Computed values

r2SCAN run on Al₆N₃As₂Bi [Cm] finished: ⟨d⟩ from the Bi site to its 4 NNs = 2.786 Å
PBEsol run on Cs2CuBiCl6 [I4/mmm], on the lattice of Cs2CuAuCl6 finished: ⟨d⟩ from the Bi site to its 4 NNs = 2.671 Å
PBEsol run on Zn₂Si₂Bi₃Sb [C2] finished: ⟨d⟩ from the Bi site to its 4 NNs = 2.695 Å
r2SCAN run on Al7P2Bi3Sb2 [Cm] finished: ⟨d⟩ from the Bi site to its 4 NNs = 2.714 Å